With HSE06, we obtain for B2InNSb2 [#156] an elastic stiffness coefficient c33 of 238.8 GPa, an elastic stiffness coefficient c44 of 51.50 GPa, a Hill-averaged Poisson ratio of 0.233, a v_L (polycrystal) of 5.573 km/s, a speed of sound (shear waves, polycrystal) of 3.290 km/s and a Debye temperature from elastic wave velocities of 418.9 K.